Calculated properties

r2SCAN+rVV10 predicts that Cs₂LiCeAt₆ [Fm-3m] has a Js of 0.025 T.